Computed values

Compound	Space group	Theory	Hole mass (at 2° from a) [m_e]	Hole mass (at 2° from the normal to the ab plane) [m_e]	Hole mass (along b) [m_e]
C₈H₇FO₂	P2₁/c	r²SCAN+rVV10	1.0	4.9	22